DFT results

At the DFT-r2SCAN level, La2MnPt4Ga3 [P-4m2] shows a lanthanum 5d occupation number per atom of 2.1, a centre of gravity of the occupied La 5d states with respect to the Fermi energy of -2.83 eV, a lanthanum 4f occupation number per atom of 0.2, a centre of gravity of the occupied La 4f states with respect to the Fermi energy of -2.21 eV, a manganese 3d occupation number per atom of 5.5 and a centre of gravity of the occupied Mn 3d states with respect to the Fermi energy of -3.36 eV.
At the DFT-r2SCAN level, Cu2InPt5 [Pbam] shows an indium 5p occupation number per atom of 2.3 and a centre of gravity of the occupied In 5p states with respect to the Fermi energy of -4.50 eV.